Computed values

| crystal | space group | theory | remark | energy relative to the composition-weighted average of InBiO₂ and InSbO₂ in their R3̄m forms [meV atom⁻¹] |
|---|---|---|---|---|
| In₂BiSbO₄ | P2/m | TM | doubtful: it includes the strain energy of another functional's geometry | -3.379 |